Calculated properties

V_O + H near the interface of amorphous Al₂O₃ on beta-Ga₂O₃(-201), in the amorphous Al₂O₃, 5.0 Å away from interface 1 by HSE06 (remark: one site in one model; a lower structure may be missing; not checked against measurements) → binding energy (positive if bound) relative to interstitial H 5.3 Å into the amorphous Al2O3 (Fermi level at the CBM of β-Ga2O3) 0.83 eV